Simulation summary

Formula & System & Theory & Remark & Result \\
\hline
the reaction Ni(CH2CHCH2)(Cp)* → Ni(cyclo[CCHCHCHCH])(CH2CHCH2)* + H* on Al/Ni-terminated NiAl(110) precovered with 5.3 CH3 per nm² & 0.94 nm² cell & r2SCAN+rVV10//rev-vdW-DF2 & the same calculation in rev-vdW-DF2 missed its lab check on clean surfaces' barriers & activation barrier from the adsorbed reactant 0.93 eV; energy of the transition state relative to the gas-phase reactant 0.21 eV; energy of the transition state less that on the clean surface, both relative to the gas 0.19 eV \\
surface step Ru(acac)3* → Ru(CH3C(O)CHC(CH2)O)(acac)2* + H* on a slab of Ru(10-15) carrying 5.9 preadsorbed O atoms per nm² & 1.69 nm² cell, acac: acetylacetonate & r2SCAN+rVV10//rev-vdW-DF2 & the same calculation in rev-vdW-DF2 missed its lab check on clean surfaces' barriers; the layer rearranges into a higher form than its reference, and a lower one may exist; the search may have missed a lower arrangement of the layer & activation barrier from the adsorbed reactant 0.32 eV; energy of the transition state relative to the gas-phase reactant -3.61 eV; energy of the transition state less that on the clean surface, both relative to the gas 2.37 eV \\
H atom transfer from adsorbed AlH3 to the Al-terminated Ni2Al3(10-11) surface, leaving AlH2* & - & RPBE//rev-vdW-DF2 & - & activation barrier from the adsorbed reactant 0.34 eV; energy of the transition state relative to the gas-phase reactant -1.61 eV \\
reaction Mo(PhEt)2* → Mo(cyclo[C(CHCH3)CHCHCHCHCH])(PhEt)* + H* on Mo(321) precovered with 7.8 H per nm² & 1.67 nm² cell, PhEt: ethylbenzene & rev-vdW-DF2 & this method missed its lab check on clean surfaces' barriers; an adsorbate's ring lies on the surface, and has nearly left its metal & activation barrier from the adsorbed reactant 0.55 eV \\
the reaction Cu(hfac)(cod)* → Cu(CF3C(O)CC(CF3)O)(cod)* + H* on Al-terminated θ-CuAl2(001) precovered with 3.8 C2H5 per nm² & 1.83 nm² cell, cod: 1,5-cyclooctadiene, hfac: hexafluoroacetylacetonate & r2SCAN+rVV10//rev-vdW-DF2 & the same calculation in rev-vdW-DF2 missed its lab check on clean surfaces' barriers; the layer rearranges into a higher form than its reference, and a lower one may exist; an adsorbed state may be short-lived; it may split as it lands; the surface itself rearranges & activation barrier from the adsorbed reactant 2.43 eV \\
H2O2 decomposition (H2O2* → 2 OH*) on Ir(111) predosed with 1.9 EtCp per nm² & slab cell with a surface area of 1.61 nm² & r2SCAN+rVV10//rev-vdW-DF2 & the same calculation in rev-vdW-DF2 missed its lab check on clean surfaces' barriers & activation barrier from the adsorbed reactant 0.06 eV; reverse activation barrier from the separately adsorbed products 2.69 eV \\
Si3H8* → SiH3SiH2SiH2* + H* on the Si-terminated CoSi2(111) surface with 3.4 acac/nm² preadsorbed & 1.49 nm² cell, acac: acetylacetonate & rev-vdW-DF2 & this method missed its lab check on clean surfaces' barriers; the layer has a lower arrangement that the search missed & activation barrier from the adsorbed reactant 1.38 eV; energy of the transition state relative to the gas-phase reactant 1.03 eV \\
dissociation of adsorbed SiHI into adsorbed SiI and H on Mo/Si-terminated tetragonal MoSi2(110) & - & RPBE//rev-vdW-DF2 & only an estimate, as no saddle converged; further bonds break past the saddle & activation barrier from the adsorbed reactant 0.06 eV \\